Computed values

DyO4N in Pcca, orthorhombic
functional: r²SCANh
E_f: -1.84 eV/atom

Ba3SnN in P63/mmc
functional: r²SCANh
E_f: -0.72 eV/atom

antiperovskite SnLa3N
functional: r²SCAN+rVV10
E_f: -1.19 eV/atom

CaPb2O3 in Pnma
functional: r²SCAN
E_f: -1.84 eV/atom

Ho3S2 in R-3m
functional: r²SCAN
E_f: -1.80 eV/atom

RuNb8 in I4/mmm, tetragonal
functional: r²SCAN
E_f: -0.13 eV/atom

TiOF in P42/m
functional: r²SCAN
E_f: -3.35 eV/atom

PbZn2GeAs4 in I-4, tetragonal
functional: r²SCAN
E_f: -0.17 eV/atom

Zr2BC in Cmcm, orthorhombic
functional: r²SCAN
E_f: -0.89 eV/atom

Zn5Hf3 in Cmmm, orthorhombic
functional: r²SCAN+rVV10
E_f: -0.18 eV/atom

NiCoMg in Imma, orthorhombic
functional: r²SCAN
E_f: -0.07 eV/atom

Mg2SrAs2 in P-3m1, trigonal
functional: r²SCAN+rVV10
E_f: -1.16 eV/atom